First-principles data

- a-SiO₂ slab with 4.1 surface OH per nm², MoO2Cl2 adsorbed on a full inhibitor layer of (diethylamino)trimethylsilane (bound by SiMe3(NEt2) + H* → SiC3H9* + C4H11N; 2.8 per nm²), supercell area of 1.45 nm²: transition-state theory on ωB97M-V//r2SCAN+rVV10 (remark: not checked against measurements; one patch of a glass that a learned potential made; the slab has a lower form; with estimated vibrations) log10 of the rate constant of molecular desorption in s⁻¹ (250 °C) 12.8
- a-Al₂O₃ slab with 7.2 surface OH per nm², tricarbonyl(trimethylenemethane)ruthenium adsorbed on a full inhibitor layer of (dimethylamino)trimethylsilane (bound by SiMe3(NMe2) + H* → SiC3H9* + C2H7N; 2.7 per nm²), supercell area of 1.11 nm²: transition-state theory on rev-vdW-DF2//r2SCAN+rVV10 (remark: not checked against measurements; one patch of a glass that a learned potential made; the slab has a lower form; with estimated vibrations) log10 of the rate constant of molecular desorption in s⁻¹ (150 °C) 12.1
- pristine (100) surface of TiN, (1-ethyl-1,4-cyclohexadiene)(ethylbenzene)ruthenium adsorbed on a full inhibitor layer of butylphosphonic acid (bound by BuPO3H2 → PC4H10O3* + ½ H2; 5.6 per nm²), supercell area of 1.78 nm²: transition-state theory on optB88-vdW//r2SCAN+rVV10 (remark: not checked against measurements; its electronic state is in doubt; with estimated vibrations) log10 of the rate constant of molecular desorption in s⁻¹ (150 °C) 12.1
- Ru (0001), bare, tetrakis(tert-butoxo)hafnium adsorbed on a full inhibitor layer of acetic acid (bound by AcOH → C2H3O2* + ½ H2; 7.6 per nm²), supercell area of 1.57 nm²: transition-state theory on optB88-vdW//r2SCAN+rVV10 (remark: not checked against measurements; with estimated vibrations) log10 of the rate constant of molecular desorption in s⁻¹ (150 °C) 10.1, log10 of the rate constant of molecular desorption in s⁻¹ (250 °C) 12.1